Calculated properties

When the reaction CoCp(CO)2 → Co(CO)2* + C5H5* (CoCp(CO)2 = dicarbonyl(cyclopentadienyl)cobalt) on bare TiN(100) (1.16 nm² cell) is calculated with r2SCAN+rVV10 (remark: the saddle may be that of another motion), the Bader partial charge on the reacting Ti atom in the transition-state structure is 1.87 e, the Bader partial charge on the reacting N atom in the transition-state structure is -1.71 e and the Bader partial charge on the reacting Co atom in the transition-state structure is 0.34 e.